K2Pt(NO2)3Cl3 in P21/m, No. 11 / r2SCAN / energy of formation: -0.9 eV per atom
Zr5Co2Ir in I4/mcm, No. 140 / r2SCAN / energy of formation: -0.4 eV per atom
LiCa2IO6 in P21/c, No. 14 / r2SCAN / energy of formation: -2.0 eV per atom
LiBa2AlSi2 in Ibam, No. 72 / r2SCAN / energy of formation: -0.5 eV per atom
Cu8As in I4/mmm, No. 139 / r2SCAN / energy of formation: 0.0 eV per atom
Y3InTe2 in Immm, No. 71 / r²SCAN+rVV10 / energy of formation: -1.3 eV per atom
Ni4Rh2Zn in C2/m / r2SCAN / energy of formation: -0.1 eV per atom
C4H3CuI2N2 in P21/c / r²SCAN+rVV10 / energy of formation: 0.1 eV per atom
Rb7H5Se in Cmcm, No. 63 / r²SCAN+rVV10 / energy of formation: -0.5 eV per atom
K3Li2ScF9 in P-3m1, No. 164 / r2SCAN / energy of formation: -3.2 eV per atom
La6PtZn5 in Cmmm, No. 65 / r2SCAN / energy of formation: -0.5 eV per atom
Ni2Sc3B2N3 in I4/mmm, No. 139 / r2SCAN / energy of formation: -1.4 eV per atom